## a-HfO2 with OH coverage of 6.7 nm⁻², surface O atom (bonded to H and Hf, and to Hf of the adsorbate; accepting an H bond from O; 1.7 Å below the adsorbate-free surface's top heavy atom) beside the adsorbed product of the step O-Hf(C5H5)(NMe2)2* + H2O → O-Hf(C5H5)(NMe2)(OH)* + HNMe2 (earlier: HfCp(NMe2)3 binds at O-H and loses NMe2 as HNMe2), coverage 0.84 per nm²
r2SCAN ΔSCF on r2SCAN+rVV10 geometries results
remark: its lab check passed, but had no case like this; one small patch, and a learned potential made the glass; the product may have lower forms
core-level O 1s binding energy (from the vacuum level of the adsorbate-free surface, calibrated to one measured line): 535.83 eV
core-level O 1s binding-energy shift (relative to the substrate's own line): 1.49 eV
initial-state part of the O 1s shift (relative to the substrate's own line): 0.62 eV
final-state (screening) part of the O 1s shift (relative to the substrate's own line): 0.87 eV